Calculated properties

According to optB88-vdW//rev-vdW-DF2, adsorbed SiBr3CH3 on Si-terminated TaSi2(10-12) (remark: the same calculation in rev-vdW-DF2 missed its lab check on binding energies) has a ΔG of adsorption at 200 °C and a pressure of 10 Pa, harmonic adsorbate model of 0.66 eV, a ΔG of adsorption at 300 °C and a pressure of 10 Pa, harmonic adsorbate model of 0.92 eV and a ΔG of adsorption at 400 °C and a pressure of 10 Pa, harmonic adsorbate model of 1.17 eV. According to RPBE//rev-vdW-DF2, single-atom Zn adsorbate on the Ru(0001) facet (remark: the same calculation in rev-vdW-DF2 missed its lab check on binding energies) has a ΔG of adsorption at 200 °C and a pressure of 10 Pa, harmonic adsorbate model of -0.22 eV, a ΔG of adsorption at 300 °C and a pressure of 10 Pa, harmonic adsorbate model of -0.02 eV and a ΔG of adsorption at 400 °C and a pressure of 10 Pa, harmonic adsorbate model of 0.18 eV. According to r2SCAN+rVV10//rev-vdW-DF2, Al(acac)(CH3)2 adsorbed on Al-terminated RuAl(100) (acac: acetylacetonate) (remark: the same calculation in rev-vdW-DF2 missed its lab check on binding energies) has a ΔG of adsorption at 200 °C and a pressure of 10 Pa, harmonic adsorbate model of -1.07 eV, a ΔG of adsorption at 300 °C and a pressure of 10 Pa, harmonic adsorbate model of -0.74 eV and a ΔG of adsorption at 400 °C and a pressure of 10 Pa, harmonic adsorbate model of -0.41 eV. At the r2SCAN+rVV10//rev-vdW-DF2 level, CH3CCH adsorbed on the Mo (111) facet (remark: the same calculation in rev-vdW-DF2 missed its lab check on binding energies) shows a ΔG of adsorption at 200 °C and a pressure of 10 Pa, harmonic adsorbate model of -2.23 eV, a ΔG of adsorption at 300 °C and a pressure of 10 Pa, harmonic adsorbate model of -1.96 eV and a ΔG of adsorption at 400 °C and a pressure of 10 Pa, harmonic adsorbate model of -1.69 eV. According to RPBE//rev-vdW-DF2, adsorbed AlHF2 on Al/Co-terminated CoAl(110) (remark: the same calculation in rev-vdW-DF2 missed its lab check on binding energies) has a ΔG of adsorption at 200 °C and a pressure of 10 Pa, harmonic adsorbate model of -0.79 eV, a ΔG of adsorption at 300 °C and a pressure of 10 Pa, harmonic adsorbate model of -0.54 eV and a ΔG of adsorption at 400 °C and a pressure of 10 Pa, harmonic adsorbate model of -0.29 eV. According to r2SCAN+rVV10//rev-vdW-DF2, NiF2 adsorbed on Ni-terminated δ-Ni2Si(100) (axes b < a < c) (remark: the same calculation in rev-vdW-DF2 missed its lab check on binding energies; a pose with a barely broken bond is lower; some starts fell apart, so it may be short-lived) has a ΔG of adsorption at 200 °C and a pressure of 10 Pa, harmonic adsorbate model of -1.56 eV, a ΔG of adsorption at 300 °C and a pressure of 10 Pa, harmonic adsorbate model of -1.31 eV and a ΔG of adsorption at 400 °C and a pressure of 10 Pa, harmonic adsorbate model of -1.05 eV. According to optB88-vdW//rev-vdW-DF2, SiCl4 adsorbed on Co/Si-terminated CoSi(100) (remark: the same calculation in rev-vdW-DF2 missed its lab check on binding energies) has a ΔG of adsorption at 200 °C and a pressure of 10 Pa, harmonic adsorbate model of 0.49 eV, a ΔG of adsorption at 300 °C and a pressure of 10 Pa, harmonic adsorbate model of 0.73 eV and a ΔG of adsorption at 400 °C and a pressure of 10 Pa, harmonic adsorbate model of 0.96 eV. According to rev-vdW-DF2, SiI3OCH(CH3)2 adsorbate on the silicon-terminated (111) face of TiSi2 in the C54 structure (remark: this method missed its lab check on binding energies) has a ΔG of adsorption at 200 °C and a pressure of 10 Pa, harmonic adsorbate model of 0.60 eV, a ΔG of adsorption at 300 °C and a pressure of 10 Pa, harmonic adsorbate model of 0.89 eV and a ΔG of adsorption at 400 °C and a pressure of 10 Pa, harmonic adsorbate model of 1.17 eV. According to optB88-vdW//rev-vdW-DF2, AlH3 adsorbed on the Cu (111) facet (remark: the same calculation in rev-vdW-DF2 missed its lab check on binding energies; some starts fell apart, so it may be short-lived) has a ΔG of adsorption at 200 °C and a pressure of 10 Pa, harmonic adsorbate model of -0.49 eV, a ΔG of adsorption at 300 °C and a pressure of 10 Pa, harmonic adsorbate model of -0.25 eV and a ΔG of adsorption at 400 °C and a pressure of 10 Pa, harmonic adsorbate model of -0.02 eV. At the RPBE//rev-vdW-DF2 level, O2 adsorbed on the Ir (211) facet (remark: the same calculation in rev-vdW-DF2 missed its lab check on binding energies) shows a ΔG of adsorption at 200 °C and a pressure of 10 Pa, harmonic adsorbate model of -0.76 eV, a ΔG of adsorption at 300 °C and a pressure of 10 Pa, harmonic adsorbate model of -0.52 eV and a ΔG of adsorption at 400 °C and a pressure of 10 Pa, harmonic adsorbate model of -0.27 eV. At the r2SCAN+rVV10//rev-vdW-DF2 level, HCOOH adsorbed on the Rh (211) facet (remark: the same calculation in rev-vdW-DF2 missed its lab check on binding energies; the slab's lower magnetic state isn't used) shows a ΔG of adsorption at 200 °C and a pressure of 10 Pa, harmonic adsorbate model of -0.01 eV, a ΔG of adsorption at 300 °C and a pressure of 10 Pa, harmonic adsorbate model of 0.23 eV and a ΔG of adsorption at 400 °C and a pressure of 10 Pa, harmonic adsorbate model of 0.46 eV. At the r2SCAN+rVV10//rev-vdW-DF2 level, Ru(tmm)(CO)3 adsorbed on Ru/Si-terminated CsCl-type RuSi(110) (tmm: trimethylenemethane) (remark: the same calculation in rev-vdW-DF2 missed its lab check on binding energies) shows a ΔG of adsorption at 200 °C and a pressure of 10 Pa, harmonic adsorbate model of 0.64 eV, a ΔG of adsorption at 300 °C and a pressure of 10 Pa, harmonic adsorbate model of 0.89 eV and a ΔG of adsorption at 400 °C and a pressure of 10 Pa, harmonic adsorbate model of 1.14 eV. According to RPBE//rev-vdW-DF2, adsorbed TiF4 on N/Ti-terminated TiN(100) (remark: the same calculation in rev-vdW-DF2 missed its lab check on binding energies) has a ΔG of adsorption at 200 °C and a pressure of 10 Pa, harmonic adsorbate model of -0.26 eV, a ΔG of adsorption at 300 °C and a pressure of 10 Pa, harmonic adsorbate model of 0.02 eV and a ΔG of adsorption at 400 °C and a pressure of 10 Pa, harmonic adsorbate model of 0.29 eV. At the r2SCAN+rVV10//rev-vdW-DF2 level, SiCl3CH2CHCH2/RhSi(011) (MnP-type, Si-terminated, axes b < a < c) (remark: the same calculation in rev-vdW-DF2 missed its lab check on binding energies) shows a ΔG of adsorption at 200 °C and a pressure of 10 Pa, harmonic adsorbate model of 0.25 eV, a ΔG of adsorption at 300 °C and a pressure of 10 Pa, harmonic adsorbate model of 0.56 eV and a ΔG of adsorption at 400 °C and a pressure of 10 Pa, harmonic adsorbate model of 0.87 eV. According to r2SCAN+rVV10//rev-vdW-DF2, adsorbed SiF2 on Si-terminated NiSi2(111) (remark: the same calculation in rev-vdW-DF2 missed its lab check on binding energies) has a ΔG of adsorption at 200 °C and a pressure of 10 Pa, harmonic adsorbate model of -0.49 eV, a ΔG of adsorption at 300 °C and a pressure of 10 Pa, harmonic adsorbate model of -0.24 eV and a ΔG of adsorption at 400 °C and a pressure of 10 Pa, harmonic adsorbate model of 0.01 eV. At the rev-vdW-DF2 level, SiClI3 adsorbed on Si-terminated CoSi2(111) (remark: this method missed its lab check on binding energies) shows a ΔG of adsorption at 200 °C and a pressure of 10 Pa, harmonic adsorbate model of 0.67 eV, a ΔG of adsorption at 300 °C and a pressure of 10 Pa, harmonic adsorbate model of 0.94 eV and a ΔG of adsorption at 400 °C and a pressure of 10 Pa, harmonic adsorbate model of 1.21 eV. According to rev-vdW-DF2, SiH3F* on Si-terminated IrSi(011) (setting with b < a < c) (remark: this method missed its lab check on binding energies; some starts fell apart, so it may be short-lived) has a ΔG of adsorption at 200 °C and a pressure of 10 Pa, harmonic adsorbate model of 0.77 eV, a ΔG of adsorption at 300 °C and a pressure of 10 Pa, harmonic adsorbate model of 0.98 eV and a ΔG of adsorption at 400 °C and a pressure of 10 Pa, harmonic adsorbate model of 1.18 eV. At the optB88-vdW//rev-vdW-DF2 level, adsorbed SiBr2 on Si-terminated Mo3Si(110) (remark: the same calculation in rev-vdW-DF2 missed its lab check on binding energies; some starts fell apart, so it may be short-lived) shows a ΔG of adsorption at 200 °C and a pressure of 10 Pa, harmonic adsorbate model of -1.12 eV, a ΔG of adsorption at 300 °C and a pressure of 10 Pa, harmonic adsorbate model of -0.85 eV and a ΔG of adsorption at 400 °C and a pressure of 10 Pa, harmonic adsorbate model of -0.59 eV. At the r2SCAN+rVV10//rev-vdW-DF2 level, CH3OH on the Al-terminated (001) surface of θ-phase CuAl2 (remark: the same calculation in rev-vdW-DF2 missed its lab check on binding energies) shows a ΔG of adsorption at 200 °C and a pressure of 10 Pa, harmonic adsorbate model of 0.29 eV, a ΔG of adsorption at 300 °C and a pressure of 10 Pa, harmonic adsorbate model of 0.53 eV and a ΔG of adsorption at 400 °C and a pressure of 10 Pa, harmonic adsorbate model of 0.77 eV. At the rev-vdW-DF2 level, adsorbed Al(C2H5)3 on Al/Sc-terminated Al3Sc(111) (remark: this method missed its lab check on binding energies) shows a ΔG of adsorption at 200 °C and a pressure of 10 Pa, harmonic adsorbate model of -0.04 eV, a ΔG of adsorption at 300 °C and a pressure of 10 Pa, harmonic adsorbate model of 0.25 eV and a ΔG of adsorption at 400 °C and a pressure of 10 Pa, harmonic adsorbate model of 0.54 eV. According to rev-vdW-DF2, SiH(CH3)3 adsorbed on the Ni (111) facet (remark: this method missed its lab check on binding energies) has a ΔG of adsorption at 200 °C and a pressure of 10 Pa, harmonic adsorbate model of 0.66 eV, a ΔG of adsorption at 300 °C and a pressure of 10 Pa, harmonic adsorbate model of 0.88 eV and a ΔG of adsorption at 400 °C and a pressure of 10 Pa, harmonic adsorbate model of 1.10 eV. At the optB88-vdW//rev-vdW-DF2 level, Hf(CH3)2Cp2 adsorbed on Hf/N-terminated HfN(100) (remark: the same calculation in rev-vdW-DF2 missed its lab check on binding energies; the program warned about an electronic state) shows a ΔG of adsorption at 200 °C and a pressure of 10 Pa, harmonic adsorbate model of 0.11 eV, a ΔG of adsorption at 300 °C and a pressure of 10 Pa, harmonic adsorbate model of 0.39 eV and a ΔG of adsorption at 400 °C and a pressure of 10 Pa, harmonic adsorbate model of 0.66 eV. According to rev-vdW-DF2, SiCl4 adsorbed on Si-terminated hexagonal MoSi2(10-11) (remark: this method missed its lab check on binding energies) has a ΔG of adsorption at 200 °C and a pressure of 10 Pa, harmonic adsorbate model of 0.75 eV, a ΔG of adsorption at 300 °C and a pressure of 10 Pa, harmonic adsorbate model of 0.98 eV and a ΔG of adsorption at 400 °C and a pressure of 10 Pa, harmonic adsorbate model of 1.21 eV. At the rev-vdW-DF2 level, adsorbed Al(C2H5)2F on Al-terminated Al3Ta(110) (remark: this method missed its lab check on binding energies) shows a ΔG of adsorption at 200 °C and a pressure of 10 Pa, harmonic adsorbate model of -0.30 eV, a ΔG of adsorption at 300 °C and a pressure of 10 Pa, harmonic adsorbate model of 0.00 eV and a ΔG of adsorption at 400 °C and a pressure of 10 Pa, harmonic adsorbate model of 0.29 eV. According to RPBE//rev-vdW-DF2, the Si-terminated HfSi(210) slab with HfCl3 adsorbed (bulk axes b < c < a) (remark: the same calculation in rev-vdW-DF2 missed its lab check on binding energies) has a ΔG of adsorption at 200 °C and a pressure of 10 Pa, harmonic adsorbate model of -1.23 eV, a ΔG of adsorption at 300 °C and a pressure of 10 Pa, harmonic adsorbate model of -0.95 eV and a ΔG of adsorption at 400 °C and a pressure of 10 Pa, harmonic adsorbate model of -0.68 eV. At the RPBE//rev-vdW-DF2 level, Al(N(CH3)2)2Cl adsorbed on Al-terminated Al3Ti(110) (remark: the same calculation in rev-vdW-DF2 missed its lab check on binding energies) shows a ΔG of adsorption at 200 °C and a pressure of 10 Pa, harmonic adsorbate model of 0.27 eV, a ΔG of adsorption at 300 °C and a pressure of 10 Pa, harmonic adsorbate model of 0.59 eV and a ΔG of adsorption at 400 °C and a pressure of 10 Pa, harmonic adsorbate model of 0.91 eV. At the optB88-vdW//rev-vdW-DF2 level, cyclo[CH(SiI3)CHCHCHCH] adsorbed on Si-terminated PtSi(011) (axes b < a < c) (remark: the same calculation in rev-vdW-DF2 missed its lab check on binding energies) shows a ΔG of adsorption at 200 °C and a pressure of 10 Pa, harmonic adsorbate model of -0.81 eV, a ΔG of adsorption at 300 °C and a pressure of 10 Pa, harmonic adsorbate model of -0.48 eV and a ΔG of adsorption at 400 °C and a pressure of 10 Pa, harmonic adsorbate model of -0.15 eV. At the rev-vdW-DF2 level, adsorbed CH3CH(CH3)NCH2 on Ni/Si-terminated NiSi(111) (remark: this method missed its lab check on binding energies) shows a ΔG of adsorption at 200 °C and a pressure of 10 Pa, harmonic adsorbate model of -1.05 eV, a ΔG of adsorption at 300 °C and a pressure of 10 Pa, harmonic adsorbate model of -0.75 eV and a ΔG of adsorption at 400 °C and a pressure of 10 Pa, harmonic adsorbate model of -0.46 eV. At the RPBE//rev-vdW-DF2 level, TiI3 on Al-terminated γ-TiAl(110) (remark: the same calculation in rev-vdW-DF2 missed its lab check on binding energies) shows a ΔG of adsorption at 200 °C and a pressure of 10 Pa, harmonic adsorbate model of -0.45 eV, a ΔG of adsorption at 300 °C and a pressure of 10 Pa, harmonic adsorbate model of -0.16 eV and a ΔG of adsorption at 400 °C and a pressure of 10 Pa, harmonic adsorbate model of 0.12 eV. According to r2SCAN+rVV10//rev-vdW-DF2, SiF3N(CH3)2 adsorbed on Si-terminated tetragonal WSi2(112) (remark: the same calculation in rev-vdW-DF2 missed its lab check on binding energies) has a ΔG of adsorption at 200 °C and a pressure of 10 Pa, harmonic adsorbate model of 0.40 eV, a ΔG of adsorption at 300 °C and a pressure of 10 Pa, harmonic adsorbate model of 0.68 eV and a ΔG of adsorption at 400 °C and a pressure of 10 Pa, harmonic adsorbate model of 0.95 eV. According to r2SCAN+rVV10//rev-vdW-DF2, adsorbed Al(C2H5)2F on Al/Ir-terminated IrAl(110) (remark: the same calculation in rev-vdW-DF2 missed its lab check on binding energies) has a ΔG of adsorption at 200 °C and a pressure of 10 Pa, harmonic adsorbate model of -1.11 eV, a ΔG of adsorption at 300 °C and a pressure of 10 Pa, harmonic adsorbate model of -0.80 eV and a ΔG of adsorption at 400 °C and a pressure of 10 Pa, harmonic adsorbate model of -0.49 eV. According to optB88-vdW//rev-vdW-DF2, CH3CH2CH3 adsorbed on Si-terminated NbSi2(10-12) (remark: the same calculation in rev-vdW-DF2 missed its lab check on binding energies) has a ΔG of adsorption at 200 °C and a pressure of 10 Pa, harmonic adsorbate model of 0.68 eV, a ΔG of adsorption at 300 °C and a pressure of 10 Pa, harmonic adsorbate model of 0.89 eV and a ΔG of adsorption at 400 °C and a pressure of 10 Pa, harmonic adsorbate model of 1.10 eV.